First-principles data

With vdW-DF2, we obtain for bismuth(III) bromide [#14] (+1% [010] uniaxial strain) a theoretical band gap E_g of 2.41 eV.
Calculations on Ti4CdSiC2 [#187] (using the Ti4InSiC2 cell parameters) with PET-OMAD-S (machine-learned potential) yield a C44 of 66.89 GPa, a ν_VRH of 0.254, a polycrystalline longitudinal sound velocity of 6.572 km/s, a S-wave velocity of the polycrystalline material of 3.776 km/s and a Θ_D (elastic) of 522.9 K.
Calculations on ZrTa6C7 [#12] with DFT (PBEsol) yield a heat of formation of -0.72 eV per atom.
With DFT (PBEsol), we obtain for Sn2BeCd3Se6 [#156] (remark: doubtful: the gap is so narrow that the bands may be crossed or inverted) a theoretical band gap E_g of 0.13 eV.
With r2SCAN+D3(BJ), we obtain for C5H5N3Te [#2] (remark: doubtful) a hole effective mass (harmonic mean over directions) of 2.703 m₀.
Experimentally, SnSe (SOL-B) has a formation enthalpy of -22.6 kcal/mol (298 K). Calculations on NaCl-type stannous selenide with TM yield a heat of formation of -0.46 eV per atom.
With vdW-DF2, we obtain for TaSiC2 [#115] a heat of formation of 0.11 eV per atom.
Calculations on NaInTe [#63] with r2SCAN meta-GGA yield a heat of formation of -0.74 eV per atom.
With BEEF-vdW, we obtain for Pb3ZnS3Se [R3m] a theoretical minimum direct band gap of 0.507 eV.
Calculations on FeCo4Cu3 [Pmmm] with PET-OMat-S (machine-learned potential) yield a bulk modulus B_0 of 172 GPa.
With PBEsol+DMFT, we obtain for Hf4FeIr3 [I4/mmm] a highest long-lived on-site d-electron moment in the paramagnetic (PM) phase of 1.208 Bohr magnetons, a largest instantaneous d-shell moment m_inst of 1.965 Bohr magnetons and a mass enhancement m*/m of 2.061.
With BLYP+U, we obtain for C4H12Cl2CoN20 [#104] (under 16 GPa pressure) a total magnetic moment per atom of 0.08 μ_B/atom.
Calculations on Ga7N5P2 [#119] with DFT (PBEsol) yield an average volume per atom of 13.5 Å^3/atom.
With DFT-LDA, we obtain for Fe2Co3MnNi2 [Cmmm] (remark: not the ground state; doubtful) a heat of formation of -0.02 eV per atom.
With WC, we obtain for Ti5Ni3 [#229] a DOS within ~0.2 eV of E_F of 1.666 states/eV per atom.
With MACE-MPA-0 (machine-learned potential), we obtain for Hf4WN4 [#87] (ε_biax = +3.6% in the (100) plane) an average volume per atom of 12.9 Å^3/atom.
Calculations on Cs2SiS3 [#12] (+2% [100] uniaxial strain) with DFT (PBEsol) yield a hole effective mass (harmonic mean over directions) of 1.873 m₀, a strain energy per atom of 0.850 meV per atom and a stress along the uniaxial loading direction (positive for tension) of 0.456 GPa.
With rVV10, we obtain for C4H6 [C2/m] (-1.5% biaxial strain in the (001) plane) an average volume per atom of 8.7 Å^3/atom.
Calculations on tungsten tetrabromide oxide [#79] (ε_biax = -2.25% in the (001) plane, all other strains zero) with DFT-LDA (remark: doubtful) yield a CBM effective mass of 0.72 m₀.
With DFT (PBEsol), we obtain for PtLi8 [#139] (ε_biax = -1.2% in the (001) plane) a theoretical band gap E_g of 0.00 eV.
Calculations on Ga2Se2Te [#109] (ε_biax = -0.5% in the (100) plane) with DFT (PBEsol) (remark: doubtful) yield a CBM effective mass of 0.34 m₀.
With HSE06 hybrid DFT, we obtain for Ba2SrFeS6 [#87] a maximum site-projected spin moment of 2.961 Bohr magnetons.
Calculations on Sr3NiAs2O9 [#164] (using the Sr3NiSb2O9 cell parameters) with HSE06 hybrid DFT yield a maximum site-projected spin moment of 1.777 Bohr magnetons.
With r2SCAN meta-GGA, we obtain for YCu2Sn2 [#129] (ε_biax = +2% in the (001) plane) a cell parameter a of 4.428 Å, a c lattice constant of 10.51 Å, a calculated density of 7.304 g cm⁻³, a mean nearest-neighbour distance of 2.701 Å, a distance from tin to the closest atom in its first coordination shell of 2.482 Å and a longest Sn–X distance (X = first-shell neighbor) of 2.638 Å.